Within ωB97X-D3(BJ), the gas-phase reaction Si(CH3)3(N(CH3)2) + cyclo[NHSiH2NHSiH2] → Si(CH3)3(NHSiH2NHSiH2N(CH3)2) (second reactant: a molecular model of a silazane ring of two Si; surface modeled: silicon nitride) is found to have a Hirshfeld charge on the less positive Si at the reaction site in the product of 0.39 e and a Hirshfeld charge on the more positive Si at the reaction site in the product of 0.43 e.